DFT results

(NH2 + H)/Si(100)-(2×1) with one pair on every dimer and all pairs oriented alike along the row, band of the antisymmetric N-H stretch of NH2 bonded to Si (3 modes per cell) at the reacting site before the step N-H* + SiMe3(NMe2) → N-SiMe3* + HNMe2, 1.2 nm² cell by rev-vdW-DF2 → harmonic wavenumber (intensity-weighted mean) 3456 cm-1
alpha-quartz SiO2 (P3221), Zr on Si's site next to interstitial H, charge -1, C1 symmetry, local vibrational mode: the 4th highest of 4, mostly of atoms other than the defect's H, in a phonon gap by r2SCAN meta-GGA (remark: its lab check passed, but had no case like this; may lie within the host's longitudinal optical band) → harmonic wavenumber 905 cm-1